DFT results

parallel MoS2 bilayer whose stacking order changes from AbA BcB to AbA CaC as one layer slides over the other, strain: +2% biaxial, stacking order: bottom → top, anions: uppercase by rev-vdW-DF2 (remark: not checked against measurements; sensitive to the choice of valence shells) → energy of a shear domain wall (Frenkel-Kontorova model) 0.926 eV/nm, energy of a tensile domain wall (Frenkel-Kontorova model) 1.502 eV/nm, width of a tensile domain wall (Frenkel-Kontorova model) 5.76 nm